formula & symmetry & system & functional & remark & result \\
\hline
Co$_2$BPSe$_6$ & P2$_1$/c, #14 & - & r²SCAN+rVV10 & - & cell volume per atom 19.1 Å³/atom \\
CuMgOF2 & P1 & - & r2SCAN meta-GGA & - & magnetic moment per atom 0.00 Bohr magnetons per atom \\
V$_2$Fe$_4$ZnSi & P4/mmm, #123 & (103) slab & r2SCAN meta-GGA & - & workfunction 4.06 eV \\
Ti$_7$CrAl$_{24}$ & P4/mmm, #123 & - & r2SCAN meta-GGA & the magnetic order is undecided & max. atomic moment 2.58 μ_B; saturation magnetic polarisation J$_s$ 0.04 T; Fermi-level spin polarization magnitude 0.00 % \\
MnVI$_4$ & Fdd2, #43 & - & r²SCAN+U+rVV10 & - & magnetic moment per atom 0.00 Bohr magnetons per atom \\
Li3MnBiTe & R-3m & - & r²SCAN+rVV10, by a search for non-collinear orders & - & M$_{tot}$ (noncollinear) 0.00 μB per formula unit \\
Co$_3$Pd$_2$O$_7$ & P3, #143 & - & r2SCAN meta-GGA & - & bulk modulus B$_0$ 219 GPa \\
NaAsN$_2$ & I$\bar{4}$2d, #122 & (101) slab & r2SCAN meta-GGA & may be polar & surface energy 1.75 J/m² \\
W$_4$MnSi$_2$ & I4/mcm, #140 & - & r2SCAN meta-GGA & - & cell volume per atom 14.2 Å³/atom \\
Co$_2$NiCuBe$_3$ & I4mm, #107 & - & r2SCAN meta-GGA & - & mass density 6.82 g/cm3; E$_{compound}$ − E$_{competing}$ phases 60 meV atom⁻¹; atomisation energy per atom 4.40 eV atom⁻¹; electronic density of states at the Fermi level N(E$_F$) 0.38 per eV per atom \\
Nb$_3$Al & P4$_2$/n, #86 & (310) slab & r2SCAN meta-GGA & - & surface energy 2.11 J/m² \\
MnGa$_3$O$_6$ & P$\bar{1}$, #2 & - & r²SCAN+U & - & max. atomic moment 3.27 μ_B; E(lowest non-FM order) − E(FM) -17 meV per magnetic atom \\
YAl$_3$Se$_6$ & P2, #3 & - & r²SCAN+rVV10 & - & ΔH$_f$ -1.26 eV atom⁻¹ \\
MnGeO$_4$ & I4$_1$md, #109 & - & r2SCAN meta-GGA & - & computed energy gap 1.37 eV \\
perovskite CaMnO$_3$ & Pnma, #62 & - & r2SCAN meta-GGA & - & mass density 4.64 g/cm3; E$_{compound}$ − E$_{competing}$ phases 5 meV atom⁻¹; atomisation energy per atom 5.39 eV atom⁻¹ \\
Ti$_2$NbMo & Pmmm, #47 & - & r2SCAN meta-GGA & the magnetic order is undecided & magnetic moment per atom 0.00 Bohr magnetons per atom \\